Simulation summary

Nb2O5 (space group C2/m), +3% uniaxial strain along [001]
functional: r2SCAN+D3(BJ)
static k value: 46.5
lab value: unstrained Nb2O5 (amorphous): static permittivity 40

Pt5Mn (space group Cmmm)
functional: HSE
formation energy: -0.43 eV per atom

CdLi2GeS2Se2 (space group C2)
functional: HSE
remark: doubtful: it includes the strain energy of another functional's geometry
formation energy: -0.91 eV per atom

Y3CuO6 (space group P2/m)
functional: AM05
formation energy: -2.82 eV per atom